First-principles data

α-cristobalite SiO2(101) with 2.4 OSiMe3 and 2.4 OH per nm², etch step (*O)Si(CH3)3 + HCl(g) + H2O(g) → (*O)SiCl(CH3)2 + CH4(g) + H2O(g) (HCl replacing CH3, with H2O as the proton's relay), 1.63 nm² cell by r2SCAN+rVV10 (remark: not checked against measurements) => co-adsorption energy of both molecules before reaction (negative if bound) -1.26 eV, reaction energy (from the separated reactants to the separated products) -1.28 eV, reaction energy (from the separated reactants to the adsorbed products, before desorption) -1.82 eV, desorption energy of both gaseous products 0.54 eV